First-principles data

At the r2SCAN level, AlPt₉Hf₂ [P4/mmm, tetragonal] shows a reflectance (450 nm) of 60 %, a reflectance (550 nm) of 57 %, a reflectance (633 nm) of 57 % and a reflectance (650 nm) of 58 %.
At the r2SCAN+rVV10 level, inverse perovskite SnNd₃N shows a reflectance (450 nm) of 44 %, a reflectance (550 nm) of 43 %, a reflectance (633 nm) of 44 % and a reflectance (650 nm) of 43 %.